Mo(110) with half a monolayer of O adsorbed at three-fold hollows in a (2×1) pattern, surface Mo atom (bonded to O and 10 Mo, and to C of the adsorbate; 1.0 Å below the adsorbate-free surface's top heavy atom) beside intact adsorbed tricarbonyl(2,3-dimethylbutadiene)ruthenium, coverage 0.89 per nm²
functional: PBEsol ΔSCF on r²SCAN+rVV10 geometries
remark: its lab check passed, but had no case like this; at best metastable, as a reacted form is lower
Mo 3d5/2 BE (vs. E_F, one-point calibration to experiment): 228.21 eV
Mo 3d5/2 binding energy shift relative to the substrate peak: 0.32 eV